scheelite strontium tungsten oxide (space group I41/a, No. 88), 2 GPa | PBE | lowest optical phonon at the zone centre (negative if imaginary): 73.75 cm⁻¹
MoW2Te6, two-dimensional crystal | PET-OMAD-S (machine-learned potential) | lowest optical phonon at the zone centre (negative if imaginary): 73.72 cm⁻¹
antimony dioxide (SbO2) (space group I41/amd, No. 141) | r²SCAN | density: 5.557 g/cm³ | mean distance to the nearest neighbour: 2.128 Å | lattice constant a: 4.104 Å | lattice constant c: 10.91 Å | shortest distance from Sb to another atom: 2.128 Å [measured: SbO2 (cervantite, Pna21): density = 6.64 g/cm³]
CdHgS2 (space group P3m1, No. 156) | LDA | lowest optical phonon at the zone centre (negative if imaginary): 31.83 cm⁻¹
PtPdGa2 (space group P4/mmm), on the lattice of PtNiGa2 | PBEsol | mean distance to the nearest neighbour: 2.584 Å | mean distance from the Pd site to its 8 nearest neighbours: 2.578 Å
TiIrCo2 (space group P4/mmm, No. 123), biaxially strained by +0.5% in the (110) plane | r²SCAN | density of states within about 0.2 eV of the Fermi level: 0.964 states/eV per atom | mean Fermi velocity: 3.171 10⁵ m/s | energy relative to the unstrained cell: 0.859 meV/atom | mean in-plane stress, positive in tension: 2.607 GPa
Mn3FePt12 (space group P4/mmm, No. 123) | LDA | energy of formation: -0.20 eV per atom
CuPt-ordered InGaAs2 (space group R3m, No. 160), biaxially strained by +0.8% in the (0001) plane | PBE | volume: 27.0 Å³ per atom
K2AgBiI6 (space group Fm-3m, No. 225) | PET-OMAD-S (machine-learned potential) | energy of formation: -0.89 eV per atom
In3Al3PAs5 (space group P3m1, No. 156), biaxially strained by +3% in the (0001) plane | PET-OMAD-S (machine-learned potential) | volume: 26.1 Å³ per atom
HfZrTaN3 (space group P21/m) | PET-OMat-S (machine-learned potential) (remark: without LO-TO splitting) | top optical phonon: 537 cm⁻¹
RuCo2PdSi8 (space group P4/mmm, No. 123), 4 GPa | PBE | lattice constant a: 3.767 Å | lattice constant c: 11.71 Å | density: 5.496 g/cm³ | mean distance to the nearest neighbour: 2.327 Å | shortest distance from Si to its first shell of neighbours: 2.280 Å | longest distance from Si to its first shell of neighbours: 2.664 Å